According to DFT-HSE06, F on O's site next to interstitial H in MgO (space group Fm-3m) (charge +1, spin 1/2, about C3v symmetry, nucleus: F with 1 H at 1.98 Å and 3 Mg at 2.05 Å, part of the defect, 1.98 Å from the atom with the most spin) (remark: this charge is never the stable one; in a test radical the isotropic part was over 25% off the all-electron value) has a principal fluorine-19 hyperfine coupling closest to zero of 445 MHz, a principal value of A(¹⁹F) with the second-largest magnitude of 445 MHz, a principal value of A(¹⁹F) with the largest magnitude of 722 MHz and a core-polarization contribution to the isotropic ¹⁹F hyperfine constant of -54.5 MHz.
According to DFT-HSE06, the La_Zr–F_O center in zircon-type ZrSiO4 (charge +1, spin 1/2, about C1 symmetry, nucleus: F with 1 Si at 1.65 Å, 1 La at 2.41 Å and 1 Zr at 2.48 Å, part of the defect, 5.44 Å from the atom with the most spin) (remark: the defect's images may have set the spin's place; in a test radical the isotropic part was over 25% off the all-electron value) has a principal fluorine-19 hyperfine coupling closest to zero of -0.45 MHz, a principal value of A(¹⁹F) with the second-largest magnitude of -0.59 MHz, a principal value of A(¹⁹F) with the largest magnitude of 0.73 MHz and a core-polarization contribution to the isotropic ¹⁹F hyperfine constant of 0.01 MHz.
At the DFT-HSE06 level, the Mg_Si–F_C center in 4H-SiC (space group No. 186) (4H polytype, charge 0, spin 1/2, on the hexagonal site of C and the quasi-cubic site of Si, about C1 symmetry, nucleus: F with 2 Si at 1.80 to 2.03 Å and 1 Mg at 2.06 Å, part of the defect, 2.62 Å from the atom with the most spin) (remark: this charge is never the stable one; in a test radical the isotropic part was over 25% off the all-electron value) shows a principal fluorine-19 hyperfine coupling closest to zero of 1213 MHz, a principal value of A(¹⁹F) with the second-largest magnitude of 1220 MHz, a principal value of A(¹⁹F) with the largest magnitude of 1405 MHz and a core-polarization contribution to the isotropic ¹⁹F hyperfine constant of -16.0 MHz.
At the DFT-HSE06 level, the F_O–Ba_Hf center in baddeleyite-type HfO2 (charge 0, spin 1/2, on the O site with 3 Hf at a mean 2.08 Å, about C1 symmetry, nucleus: F with 2 Hf at 2.06 to 2.19 Å and 1 Ba at 2.40 Å, part of the defect, 4.95 Å from the atom with the most spin) (remark: this charge is never the stable one; in a test radical the isotropic part was over 25% off the all-electron value) shows a principal fluorine-19 hyperfine coupling closest to zero of -1.05 MHz, a principal value of A(¹⁹F) with the second-largest magnitude of -1.37 MHz, a principal value of A(¹⁹F) with the largest magnitude of 2.39 MHz and a core-polarization contribution to the isotropic ¹⁹F hyperfine constant of 0.02 MHz.